DFT results

According to PBEsol, rhombohedral K3AuSeS in R3c, #161 has an ε(0) of 6.9.